- Mg3ZnN [No. 221]: r²SCAN+rVV10 shear modulus of elasticity 57 GPa, Young's modulus (Y) 137 GPa
- Mg18GeSe6S13 [No. 146]: r²SCAN+rVV10 shear modulus of elasticity 53 GPa, Young's modulus (Y) 130 GPa
- Fe7Ni16B6 [No. 139]: DFT (r2SCAN) shear modulus of elasticity 96 GPa, Young's modulus (Y) 253 GPa
- Ni2Si [Pnma]: DFT (r2SCAN) shear modulus of elasticity 72 GPa, Young's modulus (Y) 194 GPa [measured: Young's modulus = 160.88 GPa]
- KGaTe2 [No. 140]: r²SCAN+rVV10 shear modulus of elasticity 15 GPa, Young's modulus (Y) 38 GPa
- Sr2ScHf2ON4 [No. 160]: DFT (r2SCAN) shear modulus of elasticity 125 GPa, Young's modulus (Y) 302 GPa
- Mg2HfSn2Se8 [P21]: r²SCAN+rVV10 shear modulus of elasticity 21 GPa, Young's modulus (Y) 55 GPa
- GdBi11O12(SO3)6 [No. 1]: DFT (r2SCAN) shear modulus of elasticity 27 GPa, Young's modulus (Y) 71 GPa
- ScAlTeO6 [No. 102]: r²SCAN+rVV10 shear modulus of elasticity 115 GPa, Young's modulus (Y) 291 GPa
- AgReO4 [No. 88]: DFT (r2SCAN) shear modulus of elasticity 13 GPa, Young's modulus (Y) 36 GPa
- Mg2Cd2Te3Se [No. 5]: r²SCAN+rVV10 shear modulus of elasticity 14 GPa, Young's modulus (Y) 38 GPa
- TiV2Tc3 [No. 164]: DFT (r2SCAN) shear modulus of elasticity 109 GPa, Young's modulus (Y) 286 GPa
- NbPd2 [No. 139]: DFT (r2SCAN) shear modulus of elasticity 50 GPa, Young's modulus (Y) 138 GPa
- MgZnTe2 [No. 122]: DFT (r2SCAN) shear modulus of elasticity 18 GPa, Young's modulus (Y) 48 GPa
- Ga5Al3SiO14 [Cm]: DFT (r2SCAN) shear modulus of elasticity 99 GPa, Young's modulus (Y) 253 GPa
- Th5InAs4 [No. 166]: DFT (r2SCAN) shear modulus of elasticity 40 GPa, Young's modulus (Y) 104 GPa
- Mg2Cu [No. 70]: DFT (r2SCAN) shear modulus of elasticity 34 GPa, Young's modulus (Y) 85 GPa
- PdAuRe2N4 [P-3m1]: DFT (r2SCAN) shear modulus of elasticity 126 GPa, Young's modulus (Y) 328 GPa
- InVO4 [No. 62]: r²SCAN+rVV10 shear modulus of elasticity 39 GPa, Young's modulus (Y) 102 GPa
- Tc9Al8Ge10 [No. 25]: DFT (r2SCAN) shear modulus of elasticity 138 GPa, Young's modulus (Y) 333 GPa
- CsAgI2 [Cmcm]: r²SCAN+rVV10 shear modulus of elasticity 7 GPa, Young's modulus (Y) 18 GPa
- Ca3PdSnO6 [No. 15]: r²SCAN+rVV10 shear modulus of elasticity 48 GPa, Young's modulus (Y) 124 GPa
- Sn2AsTe [No. 166]: r²SCAN+rVV10 shear modulus of elasticity 13 GPa, Young's modulus (Y) 34 GPa
- BaPtSi3 [No. 107]: DFT (r2SCAN) shear modulus of elasticity 59 GPa, Young's modulus (Y) 146 GPa